Q: What does DD-RSH-CAM give for the Na_Zn defect in wurtzite ZnO [P63mc, no. 186]?
A: The off-centre displacement of the Na atom at charge +1 is 0.08 Å.